PBEsol ΔSCF on r2SCAN+rVV10 geometries run on clean W(110) surface, surface W atom (bonded to H and 10 W; level with the adsorbate-free surface's top heavy atom; one of 3 alike) beside reacted H2Se (split into Se (on W) and 2 × H (on W)), surface coverage 0.88 nm⁻² (remark: its lab check passed, but had no case like this; other products may be lower) finished: core-level W 4f7/2 binding energy (from the Fermi level, calibrated to one measured line) = 31.21 eV, core-level W 4f7/2 binding-energy shift (relative to the substrate's own line) = -0.18 eV
RPBE ΔSCF on r2SCAN+rVV10 geometries run on clean Ta(110) surface, W atom (in ClW; bonded to Cl, and to 4 Ta of the surface) of reacted WCl5 (split into ClW (on Ta) and 4 × Cl (on Ta)), surface coverage 0.81 nm⁻² (remark: its lab check passed, but had no case like this; its calibration, in a metal, may not carry over; other products may be lower; less sure for a transition metal in a compound) finished: core-level W 4f7/2 binding energy (from the Fermi level, calibrated to one measured line) = 30.53 eV